| Formula | Symmetry | Theory | Shear modulus [GPa] | Modulus of elasticity [GPa] | lab value |
|---|---|---|---|---|---|
| B | Pnnm | r2SCAN | 247 | 544 | B (phase not stated): Young's modulus = 400 GPa (fiber, tensile); B (β-rhombohedral (R-105), R-3m): shear modulus = 203 GPa (sound velocity) |
| Zr2TiN | Immm | PBEsol | 71 | 183 | - |
| monoclinic CdCl16K8Pb3 | C2/m, monoclinic | r2SCAN+rVV10 | 10 | 25 | - |
| monoclinic InRbSb | C2/m, monoclinic | r2SCAN+rVV10 | 15 | 38 | - |
| YMgCo2Ni2 | Imm2 | r2SCAN | 49 | 129 | - |
| rhombohedral Ca3MgTe4 | R-3m, rhombohedral | r2SCAN | 26 | 65 | - |
| CdGaSbS | Pca21 | r2SCAN+rVV10 | 25 | 65 | - |
| D019 Ir3W | - | PBEsol | 214 | 543 | - |